Calculated properties

formula & space group & system & theory & result \\
\hline
NiO2 & Fd-3m, #227 & (1 0 0) surface, slab: large & learned potential, on a structure that it relaxed and DFT didn't & OH adsorption energy E_ads by machine-learned force field (MLFF-optimised geometry, not re-optimised with DFT) 0.78 eV \\
CrTi4TaO12 & Cmmm, #65 & (1 0 0) surface, slab: large & learned potential, on a structure that it relaxed and DFT didn't & OH adsorption energy E_ads by machine-learned force field (MLFF-optimised geometry, not re-optimised with DFT) 0.82 eV \\
RhIr2S4 & C2/m, #12 & (1 0 0) surface, slab: large & learned potential, on a structure that it relaxed and DFT didn't & OH adsorption energy E_ads by machine-learned force field (MLFF-optimised geometry, not re-optimised with DFT) 0.39 eV; OOH adsorption energy E_ads by machine-learned force field (MLFF-optimised geometry, not re-optimised with DFT) 3.96 eV; MLIP adsorption energy difference (OH minus OOH) on an MLIP-relaxed structure without DFT relaxation -3.57 eV \\
Au2Ge5 & Pmma, #51 & (0 0 1) surface & learned potential, on a structure that it relaxed and DFT didn't & OH adsorption energy E_ads by machine-learned force field (MLFF-optimised geometry, not re-optimised with DFT) 0.96 eV \\
NiPdTe & P4/nmm, #129 & (0 0 1) surface & learned potential, on a structure that it relaxed and DFT didn't & OH adsorption energy E_ads by machine-learned force field (MLFF-optimised geometry, not re-optimised with DFT) 1.19 eV \\